First-principles data

Task: estimate the MACE-MPA-0 (machine-learned potential) result for Cr2PdB2 in Immm, No. 71 (remark: not the ground state; doubtful: the cell is unstable against strain in DFT).
Answer: polycrystalline shear modulus in the Voigt-Reuss-Hill approximation 81.40 GPa, VRH Young's modulus 217.7 GPa, Poisson's ratio (Hill) 0.337, polycrystalline longitudinal sound velocity 6.554 km/s, polycrystalline transverse sound velocity 3.248 km/s and Debye temperature derived from elastic moduli 504.0 K

Q: What does rev-vdW-DF2 give for BiH3 in Ama2, No. 40?
A: The polycrystalline shear modulus in the Voigt-Reuss-Hill approximation is 3.08 GPa, the VRH Young's modulus is 7.87 GPa and the Poisson's ratio (Hill) is 0.278.

Q: What does DFT-PBEsol give for KScTe2 in R-3m, No. 166?
A: The polycrystalline shear modulus in the Voigt-Reuss-Hill approximation is 20.03 GPa, the VRH Young's modulus is 50.06 GPa, the c11 is 63.15 GPa, the c12 is 17.71 GPa and the c13 is 20.64 GPa.

Task: estimate the SevenNet-0 (machine-learned potential) result for Sc3VCo4 in P4/mmm, No. 123.
Answer: polycrystalline shear modulus in the Voigt-Reuss-Hill approximation 45.59 GPa, VRH Young's modulus 125.3 GPa, c11 227.1 GPa, c12 116.1 GPa, c13 141.7 GPa and c33 240.7 GPa

Q: What does PET-OMat-S (machine-learned potential) give for PuIn2 in Fd-3m, No. 227?
A: The polycrystalline shear modulus in the Voigt-Reuss-Hill approximation is 28.88 GPa, the VRH Young's modulus is 72.48 GPa, the c11 is 87.99 GPa, the c12 is 29.90 GPa, the c44 is 28.77 GPa and the Poisson's ratio (Hill) is 0.255.

Q: What does PET-MAD-S 1.6 (machine-learned potential) give for Sc4IrCu3 in I4/mmm, No. 139 (I4/mmm ordering, 50% unlike pairs)?
A: The polycrystalline shear modulus in the Voigt-Reuss-Hill approximation is 45.84 GPa, the VRH Young's modulus is 118.4 GPa, the highest zone-center phonon frequency of the computed cell is 253.7 cm^-1, the energy difference ΔE with respect to the P4/mmm ordered configuration is 6.302 meV atom⁻¹, the Poisson's ratio (Hill) is 0.292 and the polycrystalline longitudinal sound velocity is 4.752 km/s.

Task: estimate the MACE-MPA-0 (machine-learned potential) result for RhCo6Pt in P4/mmm, No. 123.
Answer: polycrystalline shear modulus in the Voigt-Reuss-Hill approximation 110.9 GPa, VRH Young's modulus 281.6 GPa, c11 309.4 GPa, c12 151.2 GPa, c13 150.7 GPa and c33 308.5 GPa

Q: What does PET-MAD-S 1.6 (machine-learned potential) give for B4NP2As in P3m1?
A: The polycrystalline shear modulus in the Voigt-Reuss-Hill approximation is 111.1 GPa, the VRH Young's modulus is 273.7 GPa, the c11 is 304.5 GPa, the c12 is 136.6 GPa, the c13 is 35.72 GPa and the c33 is 514.2 GPa.